Simulation summary

Formula, Space group, Theory, Remark, Maximum zone-center phonon frequency (no LO-TO splitting) [1/cm]
Bi3InTe6, R3m, PET-OMAD-S+D3(BJ) (machine-learned potential), without LO-TO splitting, 150